Relaxed structures from a DFT study of Be on Al's site at the Al core of the perfect 60° dislocation in AlAs (F-43m)

They can include metastable forms and reference structures, such as a clean host or a free molecule. Learned potentials proposed many of the starting structures, and made any amorphous part.

The defect in the dipole's cell (Al287As288Be, net moment 1 μB), relaxed in r2SCAN:
576
Lattice="18.933 -19.7561 -0.9002 22.6942 19.7561 0.4501 0 0 16.0645" pbc="T T T"
As 24.835 -0.413 -0.263
As 11.148 -0.819 -0.11
As 23.032 -3.696 -0.013
Al 18.343 -2.87 -0.023
Al 25.342 -2.843 -0.012
As 20.888 -6.987 0.15
Al 23.197 -6.16 0.122
As 16.099 -3.747 0.075
As 20.661 -16.873 0.213
Al 23.03 -16.033 0.21
As 23.202 -13.564 0.232
Al 25.56 -12.764 0.245
As 25.621 -10.273 0.216
Al 20.941 -9.451 0.215
As 27.975 -6.912 0.18
Al 16.269 -6.197 0.22
Al 30.312 -5.978 0.24
As 30.36 -3.416 0.151
Al 16.128 -16.057 0.271
As 16.29 -13.601 0.33
Al 18.591 -12.75 0.265
As 18.636 -10.289 0.265
Al 27.963 -9.43 0.252
Al 14.067 -9.508 0.389
As 14.015 -7.078 0.396
Al 11.609 -3.171 0.39
Al 32.901 -2.749 0.448
As 11.779 -10.314 0.515
Al 9.446 -6.419 0.62
As 40.476 -0.437 0.614
Al 35.96 0.434 0.645
As 7.127 -7.084 0.73
As 9.409 -4.028 0.744
As 33.571 -0.355 0.702
As 36.517 2.854 0.785
Al 5.155 -2.852 0.887
Al 32.133 3.932 0.944
Al 34.476 7.027 0.902
As 29.859 3.143 0.951
As 32.163 6.337 1.001
As 5.725 -0.424 1.077
Al 1.213 0.448 1.057
Al 8.128 0.383 1.096
As 8.85 2.775 1.132
Al 27.611 7.034 1.125
Al 29.835 10.256 1.103
As 11.329 6.033 1.241
As 13.675 9.465 1.245
As 27.541 9.469 1.196
Al 11.36 3.502 1.282
Al 25.501 3.728 1.311
As 25.338 6.179 1.298
Al 13.67 6.949 1.305
As 20.685 9.449 1.331
Al 16.026 10.284 1.311
Al 22.996 10.285 1.298
As 23.046 12.747 1.331
As 16.09 12.769 1.313
Al 25.353 13.6 1.288
As 16.258 2.853 1.436
As 18.417 6.159 1.371
Al 20.732 6.985 1.358
Al 18.452 13.571 1.352
As 18.656 16.036 1.413
As 25.53 16.059 1.371
Al 21.031 16.884 1.418
As 14.408 -0.512 1.55
As 23.24 2.866 1.456
Al 18.575 3.694 1.459
Al 16.67 0.403 1.632
As 21.364 -0.433 1.721
As 28.27 -0.349 1.724
Al 23.63 0.432 1.702
Al 30.238 0.994 1.948
As 19.523 -3.709 2.007
As 26.627 -3.643 2.039
Al 21.806 -2.87 1.965
As 24.406 -6.97 2.145
Al 19.708 -6.166 2.15
Al 14.919 -2.918 2.052
Al 28.969 -2.735 2.088
Al 19.545 -16.035 2.229
Al 22.051 -12.738 2.242
As 22.108 -10.269 2.225
Al 24.438 -9.448 2.216
As 17.426 -7.011 2.229
Al 26.733 -6.122 2.166
As 17.216 -16.904 2.267
As 19.725 -13.574 2.267
As 29.124 -10.313 2.278
Al 17.491 -9.464 2.278
As 31.483 -6.88 2.275
Al 15.187 -12.75 2.351
As 15.207 -10.31 2.383
Al 12.861 -6.286 2.416
Al 33.867 -6.129 2.416
As 12.741 -3.857 2.408
Al 10.625 -9.549 2.543
As 34.034 -3.65 2.464
Al 36.47 -2.864 2.525
As 10.6 -7.141 2.607
As 37.024 -0.44 2.643
Al 39.397 0.421 2.631
Al 32.622 0.704 2.74
Al 6.049 -6.229 2.761
Al 8.441 -3.114 2.796
Al 35.5 3.781 2.807
As 6.131 -3.787 2.868
As 33.209 3.069 2.922
As 35.589 6.208 2.891
As 9.05 -0.74 3.043
Al 28.795 3.883 3.048
Al 31.026 7.091 3.029
As 2.298 -0.41 3.057
Al 4.673 0.446 3.097
As 5.24 2.876 3.114
Al 7.67 3.641 3.145
As 30.993 9.504 3.095
As 7.786 6.13 3.158
As 28.737 6.297 3.155
Al 10.157 6.92 3.232
Al 12.511 10.346 3.235
Al 26.42 10.295 3.216
As 12.673 2.75 3.307
As 14.89 6.143 3.332
Al 24.188 7.002 3.302
As 17.197 9.453 3.326
As 24.13 9.456 3.299
Al 19.531 10.273 3.339
As 26.442 12.741 3.277
Al 21.926 13.579 3.349
As 26.612 2.91 3.36
Al 15.005 3.661 3.408
Al 22.067 3.705 3.449
As 21.898 6.162 3.37
Al 17.226 6.977 3.367
As 19.595 12.74 3.357
As 22.131 16.04 3.416
Al 24.467 16.913 3.396
Al 13.166 0.296 3.479
As 19.779 2.865 3.488
As 17.882 -0.434 3.687
Al 20.159 0.419 3.688
Al 27.055 0.504 3.684
As 24.827 -0.428 3.752
As 23.026 -3.701 4.003
Al 18.332 -2.868 3.99
Al 25.337 -2.856 4.004
Al 23.194 -6.164 4.138
As 16.087 -3.741 4.084
As 20.663 -16.874 4.229
Al 23.033 -16.036 4.226
As 23.203 -13.567 4.249
As 25.621 -10.275 4.233
Al 20.94 -9.452 4.231
As 20.885 -6.988 4.166
As 27.974 -6.913 4.197
Al 16.266 -6.19 4.234
As 30.358 -3.418 4.166
Al 16.125 -16.057 4.285
As 16.288 -13.601 4.345
Al 25.562 -12.768 4.262
Al 18.589 -12.749 4.281
As 18.635 -10.289 4.281
Al 27.963 -9.431 4.269
Al 30.312 -5.981 4.256
As 11.14 -0.634 4.344
Al 14.067 -9.498 4.403
As 14.01 -7.067 4.409
Al 11.621 -3.021 4.435
As 11.779 -10.308 4.531
Al 32.898 -2.752 4.463
Al 9.456 -6.384 4.64
As 40.48 -0.437 4.629
As 7.139 -7.067 4.748
As 33.563 -0.354 4.71
Al 35.956 0.436 4.658
As 9.447 -3.994 4.767
As 36.511 2.855 4.798
Al 5.165 -2.847 4.902
Al 34.483 7.033 4.919
Al 32.18 3.94 4.965
As 32.166 6.342 5.023
As 5.772 -0.434 5.088
Al 8.218 0.335 5.06
Al 1.221 0.445 5.073
As 8.862 2.758 5.144
As 29.915 3.118 5.071
Al 29.844 10.272 5.123
Al 27.591 7.065 5.182
As 27.544 9.493 5.216
Al 11.361 3.48 5.28
As 11.334 6.022 5.254
As 25.331 6.185 5.313
Al 13.668 6.946 5.32
As 20.686 9.449 5.347
As 13.676 9.464 5.26
Al 16.025 10.283 5.327
Al 22.996 10.287 5.314
As 23.049 12.747 5.347
As 16.091 12.769 5.329
Al 25.356 13.6 5.302
Al 25.471 3.739 5.366
As 18.417 6.159 5.387
Al 20.731 6.986 5.375
Al 18.452 13.571 5.369
As 18.657 16.036 5.429
As 25.539 16.058 5.385
Al 21.033 16.884 5.434
As 16.258 2.854 5.451
As 23.223 2.862 5.476
Al 18.573 3.694 5.474
As 14.423 -0.514 5.573
As 21.358 -0.434 5.736
As 28.264 -0.362 5.748
Al 16.671 0.404 5.657
Al 23.627 0.426 5.719
As 19.517 -3.709 6.02
Al 21.8 -2.872 5.981
Al 30.252 0.929 6.014
As 26.623 -3.649 6.056
Al 14.919 -2.913 6.078
Al 28.969 -2.752 6.107
Al 19.542 -16.035 6.243
As 22.107 -10.27 6.24
Al 24.437 -9.45 6.231
As 17.423 -7.009 6.243
As 24.404 -6.973 6.161
Al 19.705 -6.166 6.165
Al 26.731 -6.128 6.183
As 17.212 -16.904 6.281
As 19.723 -13.574 6.282
Al 22.05 -12.739 6.256
As 29.125 -10.319 6.293
Al 17.489 -9.462 6.293
As 31.483 -6.882 6.291
Al 15.188 -12.749 6.366
As 15.206 -10.308 6.396
Al 12.861 -6.275 6.432
Al 33.866 -6.13 6.431
As 12.742 -3.852 6.42
As 34.033 -3.65 6.479
Al 36.469 -2.864 6.54
Al 10.627 -9.542 6.56
As 10.601 -7.134 6.623
Al 39.394 0.421 6.642
As 37.02 -0.439 6.656
Al 6.05 -6.224 6.779
Al 8.443 -3.106 6.816
Al 32.65 0.696 6.768
Al 35.509 3.779 6.829
As 6.133 -3.786 6.887
As 35.589 6.207 6.909
As 33.219 3.064 6.951
As 9.028 -0.732 7.106
As 2.312 -0.413 7.07
Al 4.696 0.436 7.097
As 5.244 2.869 7.128
Al 28.78 3.901 7.122
Al 31.031 7.098 7.054
As 30.995 9.51 7.114
Al 7.675 3.625 7.152
As 7.789 6.119 7.173
As 28.739 6.311 7.183
Al 10.16 6.912 7.243
Al 26.417 10.305 7.241
As 12.669 2.742 7.319
As 14.889 6.139 7.347
Al 24.184 7.005 7.328
As 17.197 9.451 7.342
As 24.129 9.457 7.316
Al 12.51 10.343 7.25
As 26.442 12.747 7.295
As 26.608 2.906 7.386
Al 15 3.655 7.422
As 21.896 6.161 7.387
Al 17.224 6.974 7.384
Al 19.531 10.272 7.356
As 19.596 12.74 7.373
Al 21.928 13.579 7.365
As 22.135 16.039 7.431
Al 24.474 16.911 7.409
Al 13.14 0.283 7.483
As 19.773 2.864 7.506
Al 22.059 3.705 7.474
As 17.885 -0.435 7.709
Al 20.16 0.418 7.709
Al 27.053 0.497 7.714
As 24.824 -0.429 7.769
As 23.024 -3.702 8.018
Al 18.334 -2.869 8.008
Al 25.335 -2.86 8.022
As 16.09 -3.742 8.105
As 20.662 -16.874 8.241
Al 23.033 -16.036 8.235
As 25.621 -10.277 8.247
Al 20.939 -9.452 8.246
As 20.883 -6.988 8.18
As 27.974 -6.916 8.213
Al 23.193 -6.165 8.154
As 30.358 -3.421 8.184
Al 16.125 -16.058 8.303
As 23.203 -13.567 8.262
Al 25.562 -12.77 8.272
Al 18.589 -12.749 8.297
As 18.634 -10.289 8.296
Al 27.963 -9.435 8.283
Al 16.266 -6.19 8.252
Al 30.312 -5.984 8.273
As 16.288 -13.602 8.36
Al 14.067 -9.501 8.417
As 14.012 -7.07 8.419
Al 11.624 -3.021 8.447
As 11.125 -0.641 8.387
As 11.78 -10.309 8.547
Al 32.901 -2.755 8.482
As 40.476 -0.437 8.64
Al 9.456 -6.384 8.658
As 33.573 -0.359 8.74
Al 35.963 0.434 8.679
As 7.139 -7.067 8.765
As 9.45 -3.995 8.786
As 36.512 2.855 8.822
Al 5.164 -2.848 8.919
Al 34.482 7.032 8.937
Al 32.18 3.938 8.993
As 32.167 6.341 9.043
As 5.761 -0.433 9.117
Al 8.203 0.339 9.113
Al 1.217 0.445 9.077
As 29.916 3.122 9.116
Al 29.844 10.272 9.145
As 8.857 2.758 9.168
Al 27.588 7.071 9.217
As 27.543 9.497 9.235
Al 11.357 3.473 9.29
As 11.333 6.017 9.27
As 25.33 6.185 9.332
Al 13.666 6.943 9.334
As 13.675 9.462 9.276
Al 16.024 10.282 9.342
Al 22.996 10.286 9.334
As 16.09 12.768 9.344
Al 25.356 13.598 9.323
Al 25.471 3.738 9.4
As 18.416 6.157 9.403
Al 20.731 6.984 9.394
As 20.686 9.448 9.363
As 23.049 12.747 9.364
Al 18.451 13.571 9.383
As 18.656 16.036 9.443
As 25.539 16.056 9.404
Al 21.031 16.884 9.446
As 16.255 2.85 9.467
As 23.223 2.861 9.495
Al 18.571 3.691 9.495
As 14.41 -0.519 9.596
Al 16.662 0.399 9.674
Al 23.631 0.427 9.741
As 21.363 -0.434 9.753
As 28.263 -0.361 9.772
As 19.52 -3.71 10.038
Al 21.803 -2.872 9.999
As 26.623 -3.649 10.072
Al 14.922 -2.913 10.097
Al 28.968 -2.751 10.125
Al 30.246 0.934 10.061
Al 24.436 -9.451 10.246
As 24.403 -6.973 10.176
Al 19.707 -6.167 10.182
Al 26.731 -6.128 10.199
As 17.216 -16.904 10.297
Al 19.545 -16.036 10.257
As 19.724 -13.575 10.297
Al 22.05 -12.739 10.27
As 22.107 -10.27 10.255
As 29.124 -10.318 10.309
Al 17.49 -9.463 10.31
As 17.424 -7.01 10.26
As 31.483 -6.883 10.308
Al 15.187 -12.753 10.381
As 15.208 -10.314 10.409
Al 12.863 -6.29 10.443
Al 33.867 -6.131 10.448
As 12.748 -3.869 10.426
As 34.034 -3.652 10.497
Al 10.625 -9.549 10.577
As 10.601 -7.142 10.639
Al 36.47 -2.864 10.556
As 37.024 -0.44 10.677
Al 39.397 0.42 10.659
Al 6.049 -6.23 10.796
Al 8.441 -3.115 10.833
Al 32.649 0.699 10.792
As 6.132 -3.79 10.904
Al 35.498 3.778 10.851
As 35.588 6.206 10.926
As 33.206 3.068 10.985
As 2.288 -0.411 11.083
Al 4.659 0.447 11.101
As 5.237 2.875 11.143
Al 31.025 7.091 11.08
As 30.994 9.505 11.131
As 9.028 -0.74 11.162
Al 7.668 3.637 11.164
Al 28.794 3.894 11.192
As 7.786 6.127 11.188
As 28.734 6.308 11.207
As 12.663 2.741 11.339
Al 10.158 6.913 11.255
As 24.129 9.455 11.333
Al 12.51 10.343 11.266
Al 26.42 10.294 11.269
As 26.442 12.739 11.315
As 26.61 2.909 11.409
Al 15 3.653 11.438
As 14.887 6.137 11.363
As 21.898 6.16 11.405
Al 17.223 6.973 11.399
Al 24.188 7.002 11.353
As 17.195 9.45 11.358
Al 19.529 10.271 11.372
As 19.593 12.739 11.388
Al 21.924 13.578 11.38
As 22.127 16.039 11.446
Al 24.463 16.912 11.421
Al 13.16 0.295 11.523
As 19.78 2.865 11.524
Al 22.07 3.704 11.5
As 17.89 -0.436 11.72
Al 20.165 0.419 11.725
Al 27.056 0.505 11.743
As 24.827 -0.428 11.788
As 23.027 -3.702 12.035
Al 18.338 -2.869 12.026
Al 25.337 -2.856 12.04
As 16.093 -3.742 12.124
As 20.885 -6.989 12.197
As 27.974 -6.913 12.229
Al 23.194 -6.165 12.17
As 30.358 -3.419 12.201
As 20.661 -16.873 12.259
Al 16.128 -16.058 12.318
Al 23.03 -16.033 12.252
As 23.202 -13.564 12.279
Al 18.59 -12.75 12.312
Al 25.559 -12.765 12.289
As 18.635 -10.29 12.313
As 25.62 -10.274 12.264
Al 20.94 -9.453 12.262
Al 27.963 -9.432 12.299
Al 16.269 -6.192 12.269
Al 30.312 -5.981 12.289
As 16.289 -13.602 12.377
Al 14.069 -9.512 12.432
As 14.019 -7.084 12.428
As 11.148 -0.691 12.411
Al 11.633 -3.076 12.458
Al 32.9 -2.752 12.498
As 11.78 -10.314 12.562
Al 9.454 -6.404 12.674
As 40.475 -0.438 12.659
Al 35.959 0.433 12.697
As 7.135 -7.078 12.781
As 9.447 -4.013 12.8
As 33.569 -0.358 12.762
As 36.518 2.852 12.835
Al 5.146 -2.853 12.926
Al 32.128 3.935 13.022
Al 34.477 7.028 12.954
As 5.707 -0.427 13.122
Al 1.213 0.447 13.098
Al 8.11 0.366 13.1
As 32.166 6.34 13.066
As 8.842 2.762 13.183
As 29.849 3.213 13.242
Al 29.838 10.261 13.164
Al 11.348 3.48 13.302
As 11.329 6.02 13.286
As 25.336 6.18 13.349
Al 13.666 6.944 13.349
Al 27.613 7.033 13.278
As 13.674 9.462 13.292
As 27.545 9.469 13.259
Al 22.995 10.285 13.35
Al 25.35 13.598 13.335
As 18.416 6.158 13.419
Al 20.732 6.984 13.41
As 20.684 9.448 13.379
Al 16.024 10.282 13.359
As 23.044 12.746 13.379
As 16.09 12.767 13.361
Al 18.451 13.57 13.4
As 25.524 16.057 13.416
As 16.256 2.851 13.483
As 23.244 2.867 13.518
Al 18.573 3.693 13.509
Al 25.509 3.732 13.455
As 18.655 16.035 13.46
Al 21.031 16.884 13.464
As 14.429 -0.513 13.62
Al 16.685 0.403 13.688
As 21.365 -0.433 13.769
As 28.273 -0.346 13.794
Al 23.632 0.432 13.758
Al 21.806 -2.87 14.015
As 19.524 -3.71 14.055
As 26.628 -3.642 14.088
Al 14.932 -2.916 14.119
Al 28.971 -2.734 14.14
Al 30.216 1.016 14.093
As 24.406 -6.97 14.193
Al 19.709 -6.167 14.199
Al 26.733 -6.122 14.215
As 17.216 -16.904 14.314
Al 19.545 -16.035 14.276
As 19.724 -13.574 14.314
Al 22.05 -12.738 14.289
As 22.108 -10.269 14.272
As 29.124 -10.315 14.325
Al 17.491 -9.464 14.326
Al 24.437 -9.448 14.263
As 17.426 -7.011 14.276
As 31.483 -6.882 14.324
Al 15.189 -12.751 14.399
As 15.208 -10.31 14.43
As 12.769 -3.909 14.43
Al 12.87 -6.33 14.456
Al 33.867 -6.13 14.464
As 34.034 -3.651 14.513
Al 10.614 -9.57 14.592
Al 36.469 -2.864 14.573
As 10.599 -7.161 14.654
As 37.026 -0.441 14.693
Al 39.397 0.421 14.677
Al 6.04 -6.24 14.809
Al 8.409 -3.15 14.832
Al 32.625 0.706 14.803
As 6.102 -3.799 14.914
Al 35.506 3.779 14.861
As 35.592 6.207 14.941
As 33.221 3.067 14.984
As 8.877 -0.737 15.143
As 2.287 -0.41 15.105
Al 4.654 0.455 15.131
Al 30.969 7.056 15.088
As 30.984 9.477 15.146
As 5.235 2.88 15.161
Al 7.663 3.645 15.184
Be 28.763 3.898 15.183
As 7.784 6.132 15.205
As 28.738 6.138 15.219
Al 10.156 6.917 15.273
As 24.127 9.453 15.348
Al 12.51 10.344 15.282
Al 26.417 10.296 15.274
As 26.433 12.739 15.328
As 12.662 2.784 15.365
As 26.753 2.974 15.418
As 14.889 6.147 15.38
As 21.897 6.16 15.42
Al 17.227 6.978 15.416
Al 24.19 6.998 15.361
As 17.197 9.453 15.374
Al 19.53 10.273 15.388
As 19.594 12.74 15.405
Al 21.925 13.578 15.397
Al 24.464 16.912 15.441
Al 13.229 0.382 15.539
As 19.776 2.864 15.537
Al 15.016 3.669 15.458
Al 22.064 3.703 15.505
As 22.128 16.039 15.464
As 17.894 -0.436 15.739
Al 20.167 0.42 15.74
Al 27.049 0.558 15.74
